DFT results

RPBE run on hexagonal Ti2BSn in P6_3/mmc, No. 194 finished: computed energy band gap = 0.00 eV
HSE06 hybrid DFT run on tetragonal ordered PbZr0.5Ti0.5O3 in P4/mmm, No. 123 finished: computed energy band gap = 2.87 eV
RPBE run on rhombohedral CdSnSb2 in R3m, No. 160 finished: computed energy band gap = 0.00 eV
GW (G0W0 from PBE) run on trigonal AlYO3 in P3m1, No. 156, under biaxial strain of +2% in the (0001) plane finished: computed energy band gap = 4.28 eV
PBE+rVV10L run on monoclinic VCl2 in C2/m, No. 12, under biaxial strain of +2.25% in the (001) plane finished: computed energy band gap = 1.29 eV
AM05 run on trigonal GeBi2Sb2Te7 in P3m1, No. 156, under biaxial strain of -0.8% in the (0001) plane finished: computed energy band gap = 0.28 eV
rev-vdW-DF2 run on rhombohedral Al2B2N3As in R3m, No. 160, under an applied pressure of 1 GPa finished: computed energy band gap = 0.00 eV
WC run on trigonal ordered Hg0.5Zn0.5S0.5Te0.5 in P3m1, No. 156, under an applied pressure of 3 GPa finished: computed energy band gap = 0.00 eV
GW (G0W0 from PBE) run on hexagonal InS in P6_3/mmc, No. 194 finished: computed energy band gap = 1.47 eV; vs experiment: InS (orthorhombic, Pnnm): band gap = 1.9 eV
HSE06 hybrid DFT run on trigonal ordered Si0.5Ge0.5 in P3m1, No. 156 finished: computed energy band gap = 1.05 eV; vs experiment: Si0.5Ge0.5 (alloy, amorphous): optical gap = 1.43 eV (film, hydrogenated a-Si,Ge:H, about 50 at.% Ge, magnetron sputtered, Tauc plot)
GW (G0W0 from PBE) run on RbSnBr3 in Pm-3m, -0.5% biaxial strain in the (111) plane finished: computed energy band gap = 1.22 eV
r²SCAN+SOC run on cubic Zr2Ga6C in Fm-3m, No. 225, same cell size and shape as Ti2Ga6C finished: computed energy band gap = 0.00 eV
r²SCAN+D3(BJ) run on In2O3 in Pnma finished: computed energy band gap = 0.50 eV; vs experiment: In2O3 (Ia-3): optical gap = 3.7 eV
HSEsol run on orthorhombic BaTiO3 in C222_1, No. 20, under biaxial strain of +2.4% in the (001) plane finished: computed energy band gap = 3.46 eV; vs experiment: BaTiO3 (P4mm): band gap = 3.3 eV (n-type)
PBE+D3(BJ) run on Au2InSnSb2 in R3m finished: computed energy band gap = 0.00 eV
DFT (PBE) run on orthorhombic ordered CdSnSTe0.5Se0.5 in Pmm2, No. 25 finished: computed energy band gap = 0.00 eV
r2SCAN meta-GGA run on CdZn2SeTe2 in Cm, +1.2% biaxial strain in the (010) plane finished: computed energy band gap = 1.08 eV
HSE06@PBE run on SnGeS2, sheet, +1.5% uniaxial strain in its plane, at right angles to a shortest lattice vector finished: computed energy band gap = 1.44 eV
DFT (PBE) run on PdAu in R-3m, -1.5% biaxial strain in the (10-10) plane, other dimensions held finished: computed energy band gap = 0.00 eV
GLLB-SC run on wurtzite AlN in P63mc, +1.6% uniaxial strain along [11-20] finished: computed energy band gap = 6.30 eV; vs experiment: unstrained AlN (adamantine, P63mc): band gap = 6.2 eV (300 K)
r2SCAN meta-GGA run on trigonal CuCdInO3 in P3m1, No. 156, under an applied pressure of 20 GPa finished: computed energy band gap = 0.00 eV
DFT (PBE) run on ScNbFe4 in P-6m2 finished: computed energy band gap = 0.00 eV
DFT (PBE) run on rhombohedral GaN in R-3m, No. 166 finished: computed energy band gap = 0.89 eV; vs experiment: GaN (adamantine): band gap = 3.4 eV (300 K)
PBE0@PBE run on rhombohedral ordered Na0.5Li0.5Ta0.5Nb0.5O3 in R3, No. 146, uniaxial [1-100] strain of +1%, laterally clamped finished: computed energy band gap = 5.75 eV
HSE06 hybrid DFT run on monoclinic ordered GeS0.5Se0.25Te0.25 in Cm, No. 8 finished: computed energy band gap = 1.20 eV
PBE+D3(BJ) run on trigonal ordered InTe0.375Se0.375S0.25 in P3m1, No. 156, uniaxial [1-100] strain of +2.4% (remark: doubtful: the gap is so narrow that the bands may be crossed or inverted) finished: computed energy band gap = 0.08 eV
DFT (PBEsol) run on monoclinic GaAl2N2As in Cm, No. 8 finished: computed energy band gap = 0.00 eV
DFT (PBE) run on orthorhombic ordered Sc0.75Al0.25N in Cmmm, No. 65 finished: computed energy band gap = 0.20 eV
DFT (PBE) run on rhombohedral ordered In0.4Ga0.6Sb in R3m, No. 160, under biaxial strain of -1% in the (0001) plane finished: computed energy band gap = 0.00 eV; vs experiment: unstrained In0.4Ga0.6Sb (alloy, F-43m): band gap = 0.4 eV (polycrystal, 300 K, electrical and optical)
DFT (PBE) run on rhombohedral Li7TaO6 in R3, No. 146, uniaxial [1-100] strain of +1.5%, laterally clamped finished: computed energy band gap = 4.45 eV
DFT (PBEsol) run on rhombohedral CuCoS2 in R-3m, No. 166 finished: computed energy band gap = 0.00 eV
HSE06@PBE run on monoclinic Ga2GeSiO7 in Cm, No. 8 finished: computed energy band gap = 4.23 eV